With PBEsol on rescaled r2SCAN geometries, we obtain for a suspended (100)-oriented film, 1.1 nm in thickness, of cubic CoSi [P2_13, No. 198] (20-atomic-layer slab, both sides Co/Si-terminated and cleaved 0.87 Å above the next Co/Si plane, top side covered by an ordered Cl overlayer (5.2 atoms nm⁻²), at 300 K, current parallel to the more conductive in-plane <100> axis) (remark: not checked against measurements; functionals differ widely on its moments) a ballistic conductance per unit width for a Fermi level shift of -0.2 eV of 5.03 G₀/nm, a ballistic conductance per unit width for a Fermi level shift of -0.1 eV of 3.91 G₀/nm, a ballistic conductance per unit width for a Fermi level shift of +0.1 eV of 4.20 G₀/nm and a ballistic conductance per unit width for a Fermi level shift of +0.2 eV of 3.42 G₀/nm.

Calculations on a suspended (101)-oriented film, 0.38 nm in thickness, of tetragonal W2N [I4_1/amd, No. 141] (6 layers of atoms, both sides ending in W and cut 0.94 Å out from the next N/W plane, temperature 300 K, conduction along [1-1-1]) with r²SCAN (remark: not checked against measurements) yield a width-normalized ballistic conductance of 4.95 G₀/nm, a Sharvin conductance per unit cross section GSh/A of 1.02 ×10¹⁵ S/m², an area-normalized ballistic conductance relative to bulk of 1.25 and a ratio of electrical conductivity to that of the bulk for a common constant relaxation time of 0.857.

With PBEsol + non-self-consistent spin-orbit coupling on rescaled r2SCAN geometries, we obtain for a suspended (111)-oriented film, 1.19 nm in thickness, of cubic Au [Fm-3m, No. 225] (5 atomic layers thick, top surface covered by an ordered hydrogen overlayer at 6.8 atoms nm⁻², T = 300 K, current ∥ [10-1]) (remark: not checked against measurements) a ballistic conductance per unit width for a Fermi level shift of -0.2 eV of 10.3 G₀/nm, a ballistic conductance per unit width for a Fermi level shift of -0.1 eV of 9.94 G₀/nm, a ballistic conductance per unit width for a Fermi level shift of +0.1 eV of 10.7 G₀/nm and a ballistic conductance per unit width for a Fermi level shift of +0.2 eV of 11.2 G₀/nm.

Calculations on a suspended (010)-oriented film, 0.93 nm in thickness, of orthorhombic RhSi [Pnma, No. 62] (number of atomic layers: 6, T: 300 K, transport axis: [100]) with RPBE on rescaled r2SCAN geometries (remark: not checked against measurements) yield a width-normalized ballistic conductance of 3.02 G₀/nm, a Sharvin conductance per unit cross section GSh/A of 0.250 ×10¹⁵ S/m², an area-normalized ballistic conductance relative to bulk of 2.16 and a ratio of electrical conductivity to that of the bulk for a common constant relaxation time of 3.70.

With PBEsol on rescaled r2SCAN geometries, we obtain for a suspended (0001)-oriented film, 0.65 nm in thickness, of hexagonal Os [P6_3/mmc, No. 194] (3 atomic layers thick, top surface covered by an ordered chlorine overlayer at 7.7 atoms nm⁻², T = 300 K, current ∥ [11-20]) (remark: not checked against measurements; the adsorbed atoms are so close that they probably repel and overlap) a width-normalized ballistic conductance of 9.52 G₀/nm, a Sharvin conductance per unit cross section GSh/A of 1.14 ×10¹⁵ S/m², an area-normalized ballistic conductance relative to bulk of 0.961, a ratio of electrical conductivity to that of the bulk for a common constant relaxation time of 0.747 and a fraction of the adsorbate-free film's ballistic conductance along the same lattice direction of 0.758.

Calculations on a free-standing 0.8 nm thick (100) film of CuAl2 [I4/mcm] (8 atomic layers, both faces Al-terminated and cut 1.09 Å above the next Al layer, with 3.5 N atoms/nm² adsorbed in an ordered layer on the top face, 300 K, current along [001]) with PBEsol on rescaled r2SCAN geometries (remark: not checked against measurements; partly reconstructed from the ideal cut) yield a ballistic conductance per unit width for a Fermi level shift of -0.2 eV of 4.88 G₀/nm, a ballistic conductance per unit width for a Fermi level shift of -0.1 eV of 5.67 G₀/nm, a ballistic conductance per unit width for a Fermi level shift of +0.1 eV of 4.85 G₀/nm and a ballistic conductance per unit width for a Fermi level shift of +0.2 eV of 4.59 G₀/nm.

Calculations on a suspended (10-11)-oriented film, 1.11 nm in thickness, of hexagonal Ti [P6_3/mmc, No. 194] (10 atomic layers thick, both Ti surface layers 0.37 Å above the subsurface layer as cut, current in the [11-2-3] direction at 300 K) with RPBE on rescaled r2SCAN geometries (remark: not checked against measurements; functionals differ widely on its moments) yield a ballistic conductance per unit width for a Fermi level shift of -0.2 eV of 4.27 G₀/nm, a ballistic conductance per unit width for a Fermi level shift of -0.1 eV of 4.05 G₀/nm, a ballistic conductance per unit width for a Fermi level shift of +0.1 eV of 4.40 G₀/nm and a ballistic conductance per unit width for a Fermi level shift of +0.2 eV of 4.24 G₀/nm.

Calculations on a free-standing 0.62 nm thick (110) film of OsSi [Pm-3m] (3 atomic layers, 300 K, current along [1-10]) with RPBE on rescaled r2SCAN geometries (remark: not checked against measurements) yield a width-normalized ballistic conductance of 6.45 G₀/nm, a Sharvin conductance per unit cross section GSh/A of 0.793 ×10¹⁵ S/m², an area-normalized ballistic conductance relative to bulk of 1.65 and a ratio of electrical conductivity to that of the bulk for a common constant relaxation time of 1.02.

With r²SCAN, we obtain for a suspended (110)-oriented film, 2.92 nm in thickness, of cubic PtAl2 [Fm-3m, No. 225] (number of atomic layers: 14, T: 300 K, transport axis: [001]) (remark: not checked against measurements) a width-normalized ballistic conductance of 25.9 G₀/nm, a Sharvin conductance per unit cross section GSh/A of 0.686 ×10¹⁵ S/m², an area-normalized ballistic conductance relative to bulk of 0.745 and a ratio of electrical conductivity to that of the bulk for a common constant relaxation time of 0.545.

Calculations on a suspended (111)-oriented film, 1 nm in thickness, of cubic Ni [Fm-3m, No. 225] (number of atomic layers: 5, T: 300 K, transport axis: [1-21]) with r2SCAN on rescaled PBEsol geometries (remark: not checked against measurements) yield a width-normalized ballistic conductance of 18.3 G₀/nm, a Sharvin conductance per unit cross section GSh/A of 1.41 ×10¹⁵ S/m², an area-normalized ballistic conductance relative to bulk of 0.843, a ratio of electrical conductivity to that of the bulk for a common constant relaxation time of 0.954 and a majority-spin ballistic conductance fraction G_maj/(G_maj + G_min) of 38 %.

Calculations on a suspended (100)-oriented film, 0.22 nm in thickness, of cubic TaN [Fm-3m, No. 225] (1 monolayer, 300 K, transport along [011]) with RPBE on rescaled r2SCAN geometries (remark: not checked against measurements) yield a ballistic conductance per unit width for a Fermi level shift of -0.2 eV of 4.07 G₀/nm, a ballistic conductance per unit width for a Fermi level shift of -0.1 eV of 4.25 G₀/nm, a ballistic conductance per unit width for a Fermi level shift of +0.1 eV of 4.87 G₀/nm and a ballistic conductance per unit width for a Fermi level shift of +0.2 eV of 5.15 G₀/nm.

With RPBE on rescaled r2SCAN geometries, we obtain for a suspended (110)-oriented film, 0.63 nm in thickness, of cubic TaC [Fm-3m, No. 225] (number of atomic layers: 4, T: 300 K, transport axis: [001]) (remark: not checked against measurements) a width-normalized ballistic conductance of 5.32 G₀/nm, a Sharvin conductance per unit cross section GSh/A of 0.648 ×10¹⁵ S/m², an area-normalized ballistic conductance relative to bulk of 0.697 and a ratio of electrical conductivity to that of the bulk for a common constant relaxation time of 0.346.